DFT results

1. O interstitial near the amorphous HfO$_{2}$/monolayer MoS$_{2}$ interface, 0.2 Å into the monolayer MoS2 from interface 2, bonded to 1 Hf + 1 S at charge 0, bonded to 1 H + 2 Hf at charge -2: HSE06+D3(BJ) (remark: one site in one model; a metastable level; this method missed its lab check) vertical level for charge -1 → 0 above the VBM of monolayer MoS$_{2}$ 1.73 eV, lattice relaxation energy following the vertical -1 → 0 transition 0.38 eV, mass-weighted displacement ΔQ between charge states 0 and -1 3.1 amu^½ Å